compound  symmetry  theory  result
VCoGe  F-43m  DFT (r2SCAN)  largest Pockels coefficient 2.03 pm/V; largest n3r 253 pm/V; largest n3r over the permittivity along the field 6.32 pm/V; refractive index 4.994
10H-zinc monosulfide  -  DFT (r2SCAN)  largest Pockels coefficient 2.08 pm/V; largest n3r 26.3 pm/V; largest n3r over the permittivity along the field 3.07 pm/V